Calculated properties

O$_{2}$ with 3/4 ML coadsorbed O on a single-layer Rh film on Pt(111); the mean of r2SCAN and BEEF-vdW; O$_{2}$ dissociation barrier 0.48 eV; energy of dissociative adsorption of O$_{2}$ -2.91 eV; surface work function φ prior to O$_{2}$ adsorption 6.63 eV
O migration along the O–Si⁴⁺–O path at the Si(001)/SiO$_{2}$ interface in the +1 charge state under +2.0% strain (model B, around site 16, Si–O–Si angles 143° and 152°); r2SCAN (VASP, relaxed, arrangements: 3); hop reaction energy (E$_{FS}$ − E$_{IS}$) 0.170 eV
Mo Σ13(134) GB with interstitial C at site 3, substitutional C at the large-volume site and a vacancy at the small-volume site; PET-MAD (a learned potential); E$_{seg}$ per defect -1.60 eV; grain boundary formation energy 0.37 J/m²; volume expansion per unit boundary area 0.406 Å
Ga for Ge in plane 5 (site 3, with 1 Ge and 3 Si as neighbours) at a contact of amorphous Ti0.50(Si,Ge)0.50 on Si0.5Ge0.5, sample 4; r2SCAN (VASP, relaxed, k points: 4); ΔE$_{seg}$ (bulk reference) -0.26 eV; ΔSBH for electrons 0.717 eV; V$_{doped}$ − V$_{undoped}$ -1.73 Å3
(10$\bar{1}$3) grain boundary in ruthenium with oxygen atoms filling interstices 1 and 2 and replacing the host atom at the crowded site; r2SCAN (VASP, on a learned potential's structure, cutoff ev: 450, mesh ang: 32, semicore: True); E$_{seg}$ per defect -1.32 eV; grain boundary formation energy -2.03 J/m²
Mo Σ5(310) grain boundary; r2SCAN (CP2K, on a learned potential's structure, mesh ang: 28, transmission mesh ang: 130); resistance-area product 0.629 fΩ m²
O on Ir–Ru–Ir(111) under +4% strain; the mean of r2SCAN and BEEF-vdW; adsorption energy ΔE_O at θ = 1/4 ML -1.87 eV; adsorption energy E$_{ads}$ of the O added between 1/4 and 1/2 ML -1.20 eV; energy of interchanging the first and second layers of the O-covered surface -0.20 eV atom⁻¹
oxygen on a monolayer of Co on Ni(111); the mean of r2SCAN and BEEF-vdW; adsorption energy ΔE_O at θ = 1/4 ML -2.63 eV; adsorption energy E$_{ads}$ of the O added between 1/4 and 1/2 ML -1.63 eV; adsorption energy E$_{ads}$ of the O added between 1/2 and 1 ML -0.96 eV; adsorption-induced work-function shift ΔΦ at θ = 1/4 ML 0.58 eV; ν(O–surface) at 1/4 ML coverage 487 1/cm; energy of interchanging the first and second layers of the O-covered surface 0.064 eV atom⁻¹